Computed values

Compound; Symmetry; System; Functional; Remark; log10 of the equilibrium concentration of dissolved He in atoms per host atom at 100 °C; log10 of the equilibrium concentration of dissolved He in atoms per host atom at 400 °C; log10 of the equilibrium concentration of dissolved He in atoms per host atom at 800 °C
cubic trinickel aluminide (Ni3Al); No. 221; He interstitial, in a 1 bar helium atmosphere, barring compound formation; RPBE on rescaled r2SCAN geometries; "not checked against measurements; run without spin, though r2SCAN would give the crystal moments"; -64.8; -38.5; -26.4
ScAl; Pm-3m; interstitial He, under 1 bar of He, if no compound forms; PBEsol on rescaled r2SCAN geometries; not checked against measurements; -44.0; -27.1; -19.2